DFT results

DFT-HSE06 predicts that a neutral P vacancy (site 4 of 6) in Ga4NP3 [Cm] (32-atom cell) has a calculated largest energy gap near the Fermi level of 0.887 eV and a calculated E_LUMO − E_HOMO of 0.000 eV.
DFT-PBEsol gives a (11-20) film of Y2PtTe (about 10 Å thick (on the ordered crystal's own axes), with Ir for the outermost Pt) a D(E) averaged from about 0.2 eV below to about 0.2 eV above EF of 0.628 states/eV per atom.
PET-MAD-S 1.6 (machine-learned potential) predicts that a neutral In vacancy in In4Ga3AlSe8 [P-42m] (32-atom cell, from the pure elements) (remark: doubtful: the cells may differ in a second way, such as a distortion that only some of them made, so their differences needn't come from the stated change) has a defect formation energy of 0.62 eV.
DFT-HSE06 gives tetragonal ordered AlP0.2Sb0.8 [I-4] (remark: doubtful: it includes the strain energy of another functional's geometry) a formation energy per atom of -0.36 eV per atom.